RuAgCuO$_{4}$ [No. 74], neutral Ag$_{Ru}$, supercell of 28 atoms by PBEsol → density of states within about 0.4 eV of the Fermi energy 0.519 states/eV per atom, net spin magnetic moment per cell 0.000 μ_B, largest local magnetic moment (spin contribution) 0.000 μ_B, near-E$_{F}$ spin polarization -0.46 %
TaNb$_{4}$CN$_{4}$ [No. 107], neutral V$_{N}$ (site 3 of 4), relative to the pure elements, supercell of 50 atoms by r2SCAN+SOC (remark: doubtful: it includes the strain energy of another functional's geometry) → defect formation energy 1.50 eV
tribarium silicate (Ba$_{3}$SiO$_{5}$) [No. 140], Mo$_{Si}$, substitution level 1/4 by PBEsol → ΔE$_{sub}$ 5.57 eV
W$_{3}$MoC$_{4}$, (100) surface slab, thickness ≈ 7 Å, indexed as {11-20} in the underlying hexagonal cell, Cr substituted for the outermost Mo by r2SCAN → density of states within about 0.2 eV of the Fermi energy 0.342 states/eV per atom
Ag$_{7}$InSn$_{2}$ [No. 12] by PET-OMat-S (machine-learned potential) → transverse sound velocity v$_{t}$ of the polycrystalline aggregate 1.272 km/s, elastic Debye temperature θ$_{D}$ 158.5 K
Y$_{3}$CuGeS$_{7}$ [No. 173], As$_{S}$ (site 3 of 3), substitution level 1/14 by LDA (remark: doubtful: the moment doesn't fit the electron count, so bands are partly filled on this k-mesh) → net spin magnetic moment per cell 0.638 μ_B, largest local magnetic moment (spin contribution) 0.288 μ_B
LaFe2Si [R-3m] by PET-OMat-S (machine-learned potential) (remark: without LO-TO splitting) → highest optical phonon frequency at Γ 399 cm-1
Fe$_{2}$Pd$_{7}$ [No. 69] by PBEsol → volume per atom 14.0 Å³ per atom
Ga6N5Sb [Pm], neutral Cu interstitial, 24-atom cell, from the pure elements by r2SCAN+SOC (remark: doubtful: it includes the strain energy of another functional's geometry) → defect formation energy 2.69 eV
GaAl$_{3}$As$_{2}$P$_{2}$ [No. 6], neutral V$_{Ga}$, supercell of 32 atoms by PBEsol (remark: doubtful: the moment doesn't fit the electron count, so bands are partly filled on this k-mesh) → calculated widest DOS gap near the Fermi level E$_{F}$ 1.050 eV, calculated gap between the highest occupied and lowest unoccupied levels 0.000 eV
Ca$_{6}$Mg$_{2}$O [No. 225], (111) face, d$_{slab}$ = 17.5 Å by HISS → E$_{vac}$ − E$_{F}$ 3.42 eV
Ga$_{2}$Al$_{3}$SbP$_{4}$ [No. 8] by N12 → volume per atom 21.2 Å³ per atom